Computed values

1. monoclinic gallium oxide: r2SCAN hole self-trapping energy in r2SCAN 0.00 eV, depth of the self-trapped hole's level in r2SCAN 0.00 eV